BaPb$_3$Te$_4$ (Cmmm), temperature: 300
functional: Boltzmann equation in PBEsol
phonon ⟨Γ/ω⟩ at 300 K (PBEsol, BTE): 11.16 %

BaAg$_2$SnS$_4$ (I222)
functional: r2SCAN+rVV10
E$_f$: -0.93 eV/atom

Y$_3$Zr$_2$Sb$_3$ (P4/mmm)
functional: r2SCAN
E$_f$: -1.02 eV/atom

HoFeO$_3$ (Pnma)
functional: Boltzmann equation in r2SCAN+U
proportion of κ$_{lat}$ due to intermode phonon tunnelling at 300 K (Boltzmann transport, r²SCAN+U): 8.73 %
r2SCAN+U average phonon linewidth-to-frequency ratio at 300 K: 2.5 %